Simulation summary

Task: estimate the rev-vdW-DF2 result for O2 on Ir(111) with 2.9 preadsorbed CH2CHCH2 per nm² (1.03 nm² of surface per periodic cell).
Answer: shortest O–Ir bond length between adsorbate and surface 1.98 angstrom and internal O-O bond length of the adsorbate 1.44 angstrom